HSE06 on r2SCAN geometries run on amorphous In-Ga-Zn oxide (In:Ga:Zn = 2:3:1), Ga atom (bonded to 4 O; 3.71 Å from the defect) at interstitial H (charge -1; as a hydroxyl; nearest metals Ga at 2.4 Å, Zn at 2.6 Å, In at 2.8 Å, Ga at 3.0 Å and Ga at 3.1 Å) (remark: such values missed their lab check; a learned potential made the glass; metals trap two of the electrons, and in HSE06 such forms are almost never as stable as charge +1; includes a lasting rearrangement of the glass) finished: gallium-71 quadrupolar coupling C_Q = 13.9 MHz
DFT (r2SCAN) run on amorphous Ga-Zn oxide (Ga:Zn = 5:1), Ga atom (with a share of the trapped electrons; neighbours O at 1.95, 1.96, 2.00 and 2.05 Å; nearest metal Ga at 2.46 Å; 1.81 Å from the defect) at an O vacancy (charge 0; the missing O was bonded to 3 Ga and 1 Zn; nearest metals Ga at 1.6 Å, Ga at 1.8 Å, Ga at 2.1 Å, Zn at 2.7 Å and Ga at 3.5 Å) (remark: such values missed their lab check; a learned potential made the glass) finished: gallium-71 quadrupolar coupling C_Q = 16.5 MHz, electric-field-gradient (EFG) asymmetry η = 0.45
DFT (r2SCAN) run on amorphous indium-gallium oxide (1:1 In:Ga), Ga atom (neighbours O at 1.84, 1.85 and 1.87 Å; H at 1.65 Å; nearest metal Ga at 2.98 Å; 1.65 Å from the defect) at an O vacancy holding two H (charge 0; as two H on metals; the missing O was bonded to 3 Ga; nearest metals Ga at 1.6 Å, Ga at 2.1 Å, Ga at 2.4 Å, In at 3.3 Å and Ga at 3.4 Å) (remark: such values missed their lab check; a learned potential made the glass; includes a lasting rearrangement of the glass) finished: gallium-71 quadrupolar coupling C_Q = -15.1 MHz, electric-field-gradient (EFG) asymmetry η = 0.38
DFT (r2SCAN) run on amorphous mixed oxide of indium, gallium and zinc in the atomic proportions 3:1:1, Ga atom (bonded to 4 O; 3.88 Å from the defect) at interstitial H (charge -1; as a hydroxyl; nearest metals Zn at 2.5 Å, Ga at 2.7 Å, In at 2.7 Å, Zn at 2.7 Å and In at 2.9 Å) (remark: such values missed their lab check; a learned potential made the glass; it may ionize in a larger cell; metals trap two of the electrons, and in HSE06 such forms are almost never as stable as charge +1) finished: gallium-71 quadrupolar coupling C_Q = -12.9 MHz, electric-field-gradient (EFG) asymmetry η = 0.89
HSE06 on r2SCAN geometries run on amorphous gallium-zinc oxide (2:1 Ga:Zn), Ga atom (bonded to 4 O; 3.82 Å from the defect) at an O vacancy (charge +2; the missing O was bonded to 3 Ga; nearest metals Ga at 1.7 Å, Ga at 1.9 Å, Ga at 2.5 Å, Ga at 3.3 Å and Zn at 3.3 Å) (remark: such values missed their lab check; a learned potential made the glass; includes a lasting rearrangement of the glass) finished: gallium-71 quadrupolar coupling C_Q = 20.7 MHz
HSE06 on r2SCAN geometries run on amorphous mixed oxide of indium, gallium and zinc in the atomic proportions 1:4:1, Ga atom (bonded to 4 O; 2.82 Å from the defect) at an O vacancy holding one H (charge +1; as H on metal; the missing O was bonded to 1 In, 2 Ga and 1 Zn; nearest metals Ga at 1.8 Å, In at 2.3 Å, Ga at 2.8 Å, Zn at 2.9 Å and Zn at 3.2 Å) (remark: such values missed their lab check; a learned potential made the glass) finished: gallium-71 quadrupolar coupling C_Q = 17.3 MHz
LAK on r2SCAN geometries run on amorphous indium-gallium oxide (1:2 In:Ga), Ga atom (bonded to 4 O; to 5 O without the defect; 3.36 Å from the defect) at an O vacancy (charge 0; the missing O was bonded to 3 Ga; nearest metals Ga at 1.5 Å, Ga at 1.6 Å, Ga at 2.6 Å, In at 3.1 Å and Ga at 3.4 Å) (remark: such values missed their lab check; a learned potential made the glass) finished: gallium-71 quadrupolar coupling C_Q = 14.9 MHz
HSE06 on r2SCAN geometries run on amorphous mixed oxide of indium, gallium and zinc in the atomic proportions 2:1:1, Ga atom (with a share of the trapped electrons; neighbours O at 1.93, 1.93, 2.00 and 2.27 Å; nearest metal Ga at 2.56 Å; 1.59 Å from the defect) at an O vacancy (charge 0; the missing O was bonded to 1 In, 2 Ga and 1 Zn; nearest metals Ga at 1.6 Å, Ga at 1.6 Å, In at 2.2 Å, Zn at 2.4 Å and In at 3.7 Å) (remark: such values missed their lab check; a learned potential made the glass) finished: gallium-71 quadrupolar coupling C_Q = 19.1 MHz, electric-field-gradient (EFG) asymmetry η = 0.61
HSE06 on r2SCAN geometries run on low-density amorphous structure of InGaZnO4 at 5.24 grams per cubic centimetre, Ga atom (bonded to 4 O; 3.86 Å from the defect) at an O vacancy (charge 0; the missing O was bonded to 2 Ga and 1 Zn; nearest metals Ga at 1.3 Å, Ga at 1.5 Å, Zn at 3.1 Å, Ga at 3.9 Å and In at 3.9 Å) (remark: such values missed their lab check; a learned potential made the glass) finished: gallium-71 quadrupolar coupling C_Q = -8.1 MHz
DFT (r2SCAN) run on amorphous indium-gallium oxide (3:1 In:Ga), Ga atom (bonded to 5 O at 1.82 to 2.12 Å), non-defective cell, melt-quench realization 7 (remark: such values missed their lab check; a learned potential made the glass) finished: gallium-71 quadrupolar coupling C_Q = 21.0 MHz, electric-field-gradient (EFG) asymmetry η = 0.68
DFT (r2SCAN) run on amorphous indium-gallium oxide (1:5 In:Ga), Ga atom (bonded to 6 O at 1.86 to 2.29 Å), non-defective cell, melt-quench realization 8 (remark: such values missed their lab check; a learned potential made the glass) finished: gallium-71 quadrupolar coupling C_Q = -14.3 MHz, electric-field-gradient (EFG) asymmetry η = 0.66
HSE06 on r2SCAN geometries run on amorphous mixed oxide of indium, gallium and zinc in the atomic proportions 3:2:1, Ga atom (bonded to 4 O; 3.17 Å from the defect) at interstitial H (charge +1; as a hydroxyl; nearest metals In at 2.5 Å, Zn at 2.5 Å, Zn at 2.8 Å, In at 2.9 Å and In at 3.0 Å) (remark: such values missed their lab check; a learned potential made the glass) finished: gallium-71 quadrupolar coupling C_Q = 16.7 MHz
HSE06 on r2SCAN geometries run on Ga2O3 in the amorphous phase, Ga atom (bonded to 4 O; 3.04 Å from the defect) at interstitial H (charge -1; as H on metal; nearest metals Ga at 1.5 Å, Ga at 2.5 Å, Ga at 2.8 Å, Ga at 3.0 Å and Ga at 3.2 Å) (remark: such values missed their lab check; a learned potential made the glass; usually not the lowest form at this charge; includes a lasting rearrangement of the glass) finished: gallium-71 quadrupolar coupling C_Q = -7.4 MHz
HSE06 on r2SCAN geometries run on amorphous mixed oxide of indium, gallium and zinc in the atomic proportions 2:1:2, Ga atom (bonded to 4 O; 3.25 Å from the defect) at an O vacancy (charge +2; the missing O was bonded to 1 In and 3 Zn; nearest metals Zn at 1.9 Å, Zn at 2.4 Å, Zn at 2.4 Å, In at 2.6 Å and Zn at 3.1 Å) (remark: such values missed their lab check; a learned potential made the glass) finished: gallium-71 quadrupolar coupling C_Q = 12.6 MHz
HSE06 on r2SCAN geometries run on amorphous gallium-zinc oxide (1:1 Ga:Zn), Ga atom (bonded to 4 O; 3.16 Å from the defect) at an O vacancy holding one H (charge -1; as H on metal; the missing O was bonded to 2 Ga and 1 Zn; nearest metals Ga at 1.9 Å, Zn at 2.1 Å, Ga at 2.6 Å, Zn at 3.0 Å and Zn at 3.1 Å) (remark: such values missed their lab check; a learned potential made the glass; metals trap two of the electrons) finished: gallium-71 quadrupolar coupling C_Q = 18.4 MHz
HSE06 on r2SCAN geometries run on amorphous In-Ga-Zn oxide (In:Ga:Zn = 1:1:4), Ga atom (bonded to 4 O; 3.27 Å from the defect) at interstitial H (charge +1; as a hydroxyl; nearest metals Zn at 2.4 Å, Ga at 2.4 Å, Zn at 2.6 Å, In at 2.7 Å and Ga at 3.3 Å) (remark: such values missed their lab check; a learned potential made the glass; includes a lasting rearrangement of the glass) finished: gallium-71 quadrupolar coupling C_Q = 7.1 MHz
DFT (r2SCAN) run on amorphous In-Ga-Zn oxide (In:Ga:Zn = 5:1:6), Ga atom (bonded to 4 O; 2.24 Å from the defect) at interstitial H (charge -1; as H on metal; nearest metals In at 1.8 Å, Ga at 2.2 Å, Zn at 2.6 Å, Zn at 2.7 Å and Ga at 2.9 Å) (remark: such values missed their lab check; a learned potential made the glass; usually not the lowest form at this charge) finished: gallium-71 quadrupolar coupling C_Q = -12.8 MHz, electric-field-gradient (EFG) asymmetry η = 0.42
LAK on r2SCAN geometries run on amorphous mixed oxide of indium, gallium and zinc in the atomic proportions 1:3:6, Ga atom (bonded to 4 O; 2.98 Å from the defect) at interstitial H (charge -1; as a hydroxyl; nearest metals Zn at 2.3 Å, Zn at 2.3 Å, Zn at 2.6 Å, Zn at 2.7 Å and In at 2.8 Å) (remark: such values missed their lab check; a learned potential made the glass; metals trap two of the electrons, and in HSE06 such forms are almost never as stable as charge +1) finished: gallium-71 quadrupolar coupling C_Q = -13.6 MHz
HSE06 on r2SCAN geometries run on amorphous gallium-zinc oxide (1:2 Ga:Zn), Ga atom (bonded to 4 O; 3.38 Å from the defect) at an O vacancy holding two H (charge 0; as two H on metals; the missing O was bonded to 2 Ga and 1 Zn; nearest metals Zn at 1.7 Å, Ga at 2.3 Å, Ga at 2.3 Å, Zn at 3.4 Å and Ga at 3.4 Å) (remark: such values missed their lab check; a learned potential made the glass) finished: gallium-71 quadrupolar coupling C_Q = 16.6 MHz
DFT (r2SCAN) run on amorphous In-Ga-Zn oxide (In:Ga:Zn = 4:1:1), Ga atom (bonded to 5 O at 1.87 to 2.07 Å), defect-free, quenched sample 6 (remark: such values missed their lab check; a learned potential made the glass) finished: gallium-71 quadrupolar coupling C_Q = -17.7 MHz, electric-field-gradient (EFG) asymmetry η = 0.87
DFT (r2SCAN) run on amorphous mixed oxide of indium, gallium and zinc in the atomic proportions 1:2:1, Ga atom (bonded to 4 O at 1.81 to 1.92 Å), non-defective cell, melt-quench realization 7 (remark: such values missed their lab check; a learned potential made the glass; the sign means little, as η is near 1) finished: gallium-71 quadrupolar coupling C_Q = -17.4 MHz, electric-field-gradient (EFG) asymmetry η = 0.97
DFT (r2SCAN) run on amorphous In-Ga-Zn oxide (In:Ga:Zn = 1:3:2), Ga atom (bonded to 4 O at 1.81 to 1.87 Å) (the lower in coupling of 2 such), defect-free, quenched sample 8 (remark: such values missed their lab check; a learned potential made the glass) finished: gallium-71 quadrupolar coupling C_Q = -14.5 MHz, electric-field-gradient (EFG) asymmetry η = 0.50
HSE06 on r2SCAN geometries run on amorphous Ga-Zn oxide (Ga:Zn = 1:5), Ga atom (bonded to 4 O at 1.82 to 1.88 Å) (the lower in coupling of 2 such), defect-free, quenched sample 7 (remark: such values missed their lab check; a learned potential made the glass) finished: gallium-71 quadrupolar coupling C_Q = 9.8 MHz